Within r²SCAN+rVV10, the initially clean α-Al$_{2}$O$_{3}$(1-102) surface with 0.8 O atoms per nm² each replaced by 2 F (in-plane supercell area: 1.22 nm2) (remark: from a provisional projection) is found to have a mean ICOHP of the intact back bonds to O before the modification (surface Al bonded to 1 F of the added atoms) of -4.61 eV and a mean ICOHP of the intact back bonds to O after the modification (surface Al bonded to 1 F of the added atoms) of -5.13 eV.